Computed values

With ωB97M-V/C-PCM//B3LYP-D4, we obtain for the Si-O bond of Si(OH)2-O in the Si(OH)2O(SiH2O)4 ring broken by aqueous HF2⁻, as a cluster model of SiO2 (explicit solvation by 3 further H2O, 1 mol dm⁻³ etchant, by an associative mechanism) (remark: this method missed its lab check) a Gibbs energy of the intermediate relative to the separated reactants (adduct, 25 °C) of 16.7 kJ/mol.